First-principles data

We ran r²SCAN+rVV10+SOC on a (010)-oriented surface of orthorhombic MoTa5 in Cmmm (13.8 Å thick) and found that its workfunction is 4.95 eV.

We ran HSE06 on the (110) surface of Sr2Ni3 in Cmce (6.7 Å film) and found that its workfunction is 2.68 eV.

We ran PBEsol on a (10-11)-oriented surface of rhombohedral Sc4S in R-3m (5.8 Å thick) (remark: doubtful: the cells may differ in a second way, such as a distortion that only some of them made, so their differences needn't come from the stated change) and found that its workfunction is 3.44 eV.

We ran PBEsol on the (110) surface of RuRhPt2Al4 in P4mm (10.9 Å film) and found that its workfunction is 4.87 eV.

When a (010)-oriented film of Ni2Pt (thickness of about 11 Å, with substitution of the outermost Ni by Co) is calculated with HSE06, the workfunction is 4.85 eV.

When a (100)-oriented surface of monoclinic Ir8Fe3 in C2/m (12.2 Å thick) is calculated with r2SCAN (remark: doubtful), the workfunction is 5.02 eV.

When a (10-10)-oriented surface of hexagonal Hf2As in P-62m (6.2 Å thick) is calculated with HSE12, the workfunction is 3.73 eV.

We ran optB88-vdW on the (010) surface of Sr6GeN2 in C2/m (10.5 Å film) and found that its workfunction is 2.40 eV.